B4NP2As (space group Cm) by DFT-r2SCAN -> lattice parameter along the a axis 5.755 Å, cell parameter along the b axis 3.015 Å, c 10.57 Å, mass density 3.632 g/cc, average nearest-neighbor distance ⟨d_NN⟩ 1.802 Å, angle β between the conventional lattice vectors a and c 104.6 degrees
In5Al3Pd2Ce (space group Cm) by rVV10 (remark: doubtful: it includes the strain energy of another functional's geometry) -> mixing enthalpy with respect to C2/m CePd2Al8 and C2/m CePd2In8 47.78 meV per atom